Calculated properties

Calculations on InLi3 (Fm-3m, no. 225) with LDA yield a density of states within about 0.2 eV of the Fermi level of 0.377 states/eV per atom, a mean Fermi velocity of 8.734 10⁵ m/s, a shear modulus (Hill average) of 20.40 GPa, a Young's modulus (Hill average) of 50.51 GPa, an elastic constant C11 of 44.16 GPa and an elastic constant C12 of 26.06 GPa.
With PBEsol, we obtain for GeTi3 (Pm-3n, no. 223) a density of states within about 0.2 eV of the Fermi level of 1.496 states/eV per atom.
With r²SCAN, we obtain for Li2NiIn (F-43m) (-2.4% biaxial strain in the (111) plane) a density of states within about 0.2 eV of the Fermi level of 0.426 states/eV per atom and a mean Fermi velocity of 7.316 10⁵ m/s.
Calculations on AlBr2P2Sb (P2/m, no. 10) (at 1 GPa) with PBE+D3(BJ) yield a density of states within about 0.2 eV of the Fermi level of 0.227 states/eV per atom.
With PBE, we obtain for Ag2CuSn (P3m1, no. 156) (at 10 GPa) a density of states within about 0.2 eV of the Fermi level of 0.298 states/eV per atom.
Calculations on Al2BiRuSe6 (R3, no. 146) (at 5 GPa) with r²SCAN yield a density of states within about 0.2 eV of the Fermi level of 0.430 states/eV per atom.
With PBEsol, we obtain for NiPdSi2 (P2_1/m, no. 11) (+1.5% biaxial strain in the (001) plane) a density of states within about 0.2 eV of the Fermi level of 0.293 states/eV per atom, an energy relative to the unstrained cell of 4.514 meV/atom and a mean in-plane stress, positive in tension of 3.688 GPa.
Calculations on Co2NiSi6 (P-3m1, no. 164) (-2.4% biaxial strain in the (0001) plane) with PBEsol yield a density of states within about 0.2 eV of the Fermi level of 0.245 states/eV per atom and a mean in-plane stress, positive in tension of -8.552 GPa.
Calculations on LaNiLi (P-62m) (-3.6% uniaxial strain along [0001], other dimensions held) with r²SCAN yield a density of states within about 0.2 eV of the Fermi level of 0.595 states/eV per atom.
Calculations on ordered Si0.5Sn0.5 (Pm-3m, no. 221) with vdW-DF-cx yield a density of states within about 0.2 eV of the Fermi level of 0.531 states/eV per atom, a mean Fermi velocity of 14.48 10⁵ m/s and an energy relative to the R-3m structure of 129.7 meV/atom.
With PBEsol, we obtain for CoGe2Ni3Si2 (Pm, no. 6) a density of states within about 0.2 eV of the Fermi level of 0.300 states/eV per atom.
With SCAN, we obtain for ordered PbSi0.5Ge1.5 (P3m1, no. 156) a density of states within about 0.2 eV of the Fermi level of 0.147 states/eV per atom.
Calculations on MoN2Ti (P-6m2, no. 187) (+1.6% biaxial strain in the (0001) plane) with LAK yield a density of states within about 0.2 eV of the Fermi level of 0.287 states/eV per atom and a mean Fermi velocity of 2.047 10⁵ m/s.
Calculations on FeMnNiPt (P4mm, no. 99) (-2.4% biaxial strain in the (110) plane) with LDA yield a density of states within about 0.2 eV of the Fermi level of 0.994 states/eV per atom, a mean Fermi velocity of 2.827 10⁵ m/s, a spin polarisation near the Fermi level of -25.53 % and a largest spin moment on one atom of 3.125 μB.
Calculations on C4Cr4TiV (C2/m, no. 12) with PBE yield a density of states within about 0.2 eV of the Fermi level of 0.905 states/eV per atom.
Calculations on ordered GaP0.5Sb0.5 (R3m, no. 160) with r²SCAN yield a density of states within about 0.2 eV of the Fermi level of 0.016 states/eV per atom.
With vdW-DF, we obtain for B4Co3FeY2 (C222, no. 21) (+1.2% uniaxial strain along [001]) a density of states within about 0.2 eV of the Fermi level of 0.428 states/eV per atom, an energy relative to the unstrained cell of 1.282 meV/atom and a uniaxial stress, positive in tension of 3.351 GPa.
Calculations on ordered Sn0.5Ge0.5Te2 (P-3m1, no. 164) with vdW-DF-C09 (remark: doubtful) yield a density of states within about 0.2 eV of the Fermi level of 0.716 states/eV per atom.
With PBEsol, we obtain for LaNi2P2 (I4/mmm, no. 139) a density of states within about 0.2 eV of the Fermi level of 0.363 states/eV per atom, a Drude plasma energy (mean over directions) of 4.069 eV, a Drude plasma energy (in the basal plane) of 3.874 eV, a Drude plasma energy (along c) of 4.435 eV, a resistivity times mean free path, ρλ (mean over directions) of 14.99 10⁻¹⁶ Ω m² and a resistivity times mean free path, ρλ (in the basal plane) of 16.64 10⁻¹⁶ Ω m².
With r²SCAN, we obtain for ordered Si0.5Ge0.5 (P6_3/mmc, no. 194) a density of states within about 0.2 eV of the Fermi level of 0.337 states/eV per atom, a mean Fermi velocity of 11.83 10⁵ m/s, a shear modulus (Hill average) of 32.62 GPa, a Young's modulus (Hill average) of 86.27 GPa, an energy relative to the Pm structure of 444.3 meV/atom and a Poisson's ratio (Hill average) of 0.322.
Calculations on Ir2NiCuAl4 (Cmmm) with LDA yield a density of states within about 0.2 eV of the Fermi level of 0.287 states/eV per atom.
With LAK, we obtain for Ba2O6TiV (P4/mmm, no. 123) (+3% uniaxial strain along [001]) a density of states within about 0.2 eV of the Fermi level of 0.151 states/eV per atom, a spin polarisation near the Fermi level of 100 % and a largest spin moment on one atom of 1.062 μB.
Calculations on beta-tin with r²SCAN yield a density of states within about 0.2 eV of the Fermi level of 0.442 states/eV per atom, a mean Fermi velocity of 13.40 10⁵ m/s, a Drude plasma energy (mean over directions) of 9.085 eV, a Drude plasma energy (in the basal plane) of 9.341 eV, a Drude plasma energy (along c) of 8.552 eV and a resistivity times mean free path, ρλ (mean over directions) of 8.668 10⁻¹⁶ Ω m².
With vdW-DF-cx, we obtain for Cd3S2SnTe2 (P4/mmm, no. 123) (at 1 GPa) a density of states within about 0.2 eV of the Fermi level of 0.191 states/eV per atom.